Computed values

the orthorhombic Rh2Si (100) surface (Pnma, #62) (outer planes as cut: Rh/Rh/Rh/Rh at depths of 0.0/0.7/1.0/1.7 Å, axes: 5.5 × 3.9 × 7.4 Å) was studied in r2SCAN+rVV10//rev-vdW-DF2 (remark: not checked against measurements), where its work function equals 4.34 eV.
Within RPBE on rescaled PBEsol geometries, the (110) surface of CoSi2 (fluorite structure, unreconstructed, terrace ending in a whole Si-Co-Si layer, vicinal to (111), second lowest-energy edge termination in PBEsol at midway chemical potentials, whose least coordinated atom is Si with 3 neighbours, with 1 more Si atom per period than the crystal and its terraces would have) (remark: not checked against measurements) is found to have a work function of 4.82 eV.